DFT-r2SCAN gives H migration by the interstitial mechanism in ZrSi2 (Cmcm) (at the highest saddle for diffusion within the (010) plane, H next to 2 Si and 1 Zr) a minimum H-Si distance of 1.65 Å, a minimum H-Zr distance of 1.93 Å, a distance from H to the nearest ideal Si lattice site of 1.52 Å and a hydrogen hopping distance of 1.28 Å.